Computed values

According to DFT (r2SCAN), an In atom (bonded to 5 O; to 6 O without the defect; 2.34 Å from the defect) at an O vacancy (charge 0; the missing O was bonded to 2 In and 2 Zn; nearest metals In at 1.5 Å, Zn at 2.3 Å, In at 2.3 Å, Zn at 3.3 Å and Ga at 3.4 Å) in low-density a-InGaZnO4 model with ρ = 5.24 g·cm⁻³ (remark: not checked against measurements; a learned potential made the glass; with the core hole its sign may differ) has an initial-state In 1s binding energy relative to the average for indium in the defect-free film of 0.49 eV and an initial-state contribution to the In 1s binding energy shift, referenced to the same atom with no defect present of 0.38 eV.